Calculated properties

Sr2YTaF12 (C222) by PBEsol -> E_form -3.75 eV atom⁻¹